Calculated properties

Q: What does PBEsol give for a (001)-oriented CrB-type YGe surface (space group Cmcm) (t_film = 11.9 Å)?
A: The density of states N(E) averaged over approximately E_F ± 0.2 eV is 0.527 states/eV per atom.

Task: estimate the PBEsol result for a (10-10)-oriented Ti3CN2 surface (space group P-3m1) (t_film = 7.8 Å) (remark: doubtful: the average over energy may be far from the value at the Fermi level itself, and can even change the other way).
Answer: density of states N(E) averaged over approximately E_F ± 0.2 eV 0.402 states/eV per atom

Task: estimate the r²SCAN result for a (110)-oriented B2 AlCo surface (space group Pm-3m) (t_film = 11.9 Å).
Answer: density of states N(E) averaged over approximately E_F ± 0.2 eV 0.426 states/eV per atom

Q: What does PBE give for CuAl (space group R-3m)?
A: The density of states N(E) averaged over approximately E_F ± 0.2 eV is 0.333 states/eV per atom.

Task: estimate the r²SCAN result for a (101)-oriented ThCr2Si2-type Ru2BaAs2 surface (t_film = 11.9 Å).
Answer: density of states N(E) averaged over approximately E_F ± 0.2 eV 0.587 states/eV per atom

Q: What does LDA give for a (001)-oriented AlAu surface (space group Pnma) (t_film = 12.5 Å)?
A: The density of states N(E) averaged over approximately E_F ± 0.2 eV is 0.328 states/eV per atom.

Q: What does PBEsol give for the (0001) surface of CoNi2 (space group P-3m1) (18.0 Å film)?
A: The density of states N(E) averaged over approximately E_F ± 0.2 eV is 1.235 states/eV per atom, the near-E_F spin polarization is -73.96 % and the largest local spin magnetic moment μ_spin is 1.756 μ_B.

Q: What does PBEsol give for a (10-10)-oriented NiZnTe2 surface (space group P-3m1) (t_film = 11.0 Å)?
A: The density of states N(E) averaged over approximately E_F ± 0.2 eV is 0.642 states/eV per atom.

Task: estimate the PBE result for a (001)-oriented Cu2Rh surface (space group I4/mmm) (t_film = 10.9 Å).
Answer: density of states N(E) averaged over approximately E_F ± 0.2 eV 1.149 states/eV per atom

Task: estimate the rSCAN result for a (111)-oriented face-centered cubic Pd surface (t_film = 17.9 Å).
Answer: density of states N(E) averaged over approximately E_F ± 0.2 eV 2.003 states/eV per atom

Task: estimate the PBE result for a (110)-oriented CsCl-type RuSi surface (t_film = 4.2 Å).
Answer: density of states N(E) averaged over approximately E_F ± 0.2 eV 0.784 states/eV per atom

Q: What does r²SCAN+rVV10 give for a sheet of 1T-TiSe2 (space group P-3m1) (3 layers)?
A: The density of states N(E) averaged over approximately E_F ± 0.2 eV is 0.199 states/eV per atom.

Q: What does PBE give for a (10-10)-oriented NiAs-type CrTe surface (space group P63/mmc) (t_film = 3.6 Å)?
A: The density of states N(E) averaged over approximately E_F ± 0.2 eV is 0.361 states/eV per atom, the near-E_F spin polarization is 99.06 % and the largest local spin magnetic moment μ_spin is 3.749 μ_B.

Q: What does PBE+D3(BJ) give for a 2D sheet of TaTe2 (space group P63/mmc) (4-layer slab)?
A: The density of states N(E) averaged over approximately E_F ± 0.2 eV is 0.654 states/eV per atom.

Q: What does r²SCAN give for a 2D sheet of NbSe2 (space group P63/mmc) (thickness 1 layer)?
A: The density of states N(E) averaged over approximately E_F ± 0.2 eV is 0.870 states/eV per atom.

Task: estimate the r²SCAN result for a slab model of the (110) surface of TiO2 (around 10 angstroms thick, outermost oxygen swapped out for selenium) (remark: doubtful).
Answer: density of states N(E) averaged over approximately E_F ± 0.2 eV 0.196 states/eV per atom

Task: estimate the optB88-vdW result for a (11-20)-oriented AlAg surface (space group R-3m) (t_film = 7.4 Å).
Answer: density of states N(E) averaged over approximately E_F ± 0.2 eV 0.338 states/eV per atom

Task: estimate the WC result for a (110)-oriented fcc Cu surface (t_film = 8.8 Å) (remark: doubtful).
Answer: density of states N(E) averaged over approximately E_F ± 0.2 eV 0.315 states/eV per atom

Q: What does LDA+U give for a (101)-oriented CuO surface (space group P42/mmc) (t_film = 5.0 Å)?
A: The density of states N(E) averaged over approximately E_F ± 0.2 eV is 0.547 states/eV per atom.

Q: What does PBE give for a slab model of the (001) surface of Rh (around 12 angstroms thick, outermost rhodium swapped out for platinum)?
A: The density of states N(E) averaged over approximately E_F ± 0.2 eV is 1.602 states/eV per atom.

Task: estimate the PBE result for the (111) surface of L12 Ni3Fe (space group Pm-3m) (10.2 Å film).
Answer: density of states N(E) averaged over approximately E_F ± 0.2 eV 0.829 states/eV per atom, near-E_F spin polarization -66.65 % and largest local spin magnetic moment μ_spin 3.003 μ_B

Task: estimate the PBE result for a (100)-oriented ScLaTe surface (space group P4/nmm) (t_film = 6.7 Å).
Answer: density of states N(E) averaged over approximately E_F ± 0.2 eV 1.337 states/eV per atom

Q: What does r²SCAN give for a (100)-oriented Al8Co3 surface (space group C2/m) (t_film = 12.1 Å)?
A: The density of states N(E) averaged over approximately E_F ± 0.2 eV is 0.340 states/eV per atom.

Q: What does r²SCAN give for MoReSe4 (space group Cm)?
A: The density of states N(E) averaged over approximately E_F ± 0.2 eV is 0.400 states/eV per atom.

Q: What does PBE give for a slab model of the (110) surface of AlNi (film thickness ~12 Å)?
A: The density of states N(E) averaged over approximately E_F ± 0.2 eV is 0.475 states/eV per atom.

Task: estimate the SCAN result for a slab model of the (001) surface of WSi2 (film thickness ~12 Å).
Answer: density of states N(E) averaged over approximately E_F ± 0.2 eV 0.311 states/eV per atom

Q: What does PBE give for MoVN2 (space group P-3m1)?
A: The density of states N(E) averaged over approximately E_F ± 0.2 eV is 0.494 states/eV per atom and the average Fermi velocity is 4.757 10⁵ m/s.

Q: What does vdW-DF-C09 give for a (010)-oriented NbTiO4 surface (space group Cmmm) (t_film = 3.4 Å)?
A: The density of states N(E) averaged over approximately E_F ± 0.2 eV is 0.480 states/eV per atom.

Q: What does vdW-DF-cx give for a sheet of NbWSe4 (space group Cm) (1 layer)?
A: The density of states N(E) averaged over approximately E_F ± 0.2 eV is 0.604 states/eV per atom.

Task: estimate the PBE result for the (10-10) surface of NiAs-type NiBi (space group P63/mmc) (7.1 Å film).
Answer: density of states N(E) averaged over approximately E_F ± 0.2 eV 0.928 states/eV per atom

Task: estimate the r²SCAN result for Nb3TaN4 (space group P-6m2).
Answer: density of states N(E) averaged over approximately E_F ± 0.2 eV 0.171 states/eV per atom

Q: What does PBE give for a (110)-oriented MoWN surface (space group Imma) (t_film = 4.5 Å)?
A: The density of states N(E) averaged over approximately E_F ± 0.2 eV is 0.918 states/eV per atom.